Computed values

Nb4SnC2S (space group P-6m2)
functional: r²SCAN
mean Bader basin volume (Nb): 13.0 Å³
mean Bader basin volume (Sn): 24.9 Å³
mean Bader basin volume (C): 11.6 Å³
mean Bader basin volume (S): 18.7 Å³

orthorhombic As1 C1 Hf3 (space group Cmcm)
functional: r²SCAN
mean Bader basin volume (Hf): 14.9 Å³
mean Bader basin volume (C): 14.2 Å³
mean Bader basin volume (As): 23.6 Å³

211 MAX phase Ta2AlC
functional: r²SCAN
mean Bader basin volume (Ta): 15.0 Å³
mean Bader basin volume (Al): 16.2 Å³
mean Bader basin volume (C): 10.8 Å³

monoclinic C20H13NO2 (space group P2_1)
functional: r2SCAN+rVV10
mean Bader basin volume (C): 10.0 Å³
mean Bader basin volume (H): 6.5 Å³
mean Bader basin volume (O): 16.5 Å³
mean Bader basin volume (N): 22.1 Å³